DFT results

Within HSE06, CF2Sc2 (#164) is found to have a theoretical smallest direct gap of 2.401 eV.
Within PBEsol, AlGa3TiO8 (aluminum gallium titanium oxide) (#8) (P = 5 GPa) is found to have a theoretical smallest direct gap of 2.722 eV.
Within LDA, IrSnTe (iridium tin telluride) (#14) (biaxially strained by -1.5% in the (001) plane) (remark: doubtful: the gap is so narrow that the bands may be crossed or inverted) is found to have a theoretical smallest direct gap of 0.584 eV.
Within EV93, Ga2BN2P (Imm2) is found to have a theoretical smallest direct gap of 1.619 eV.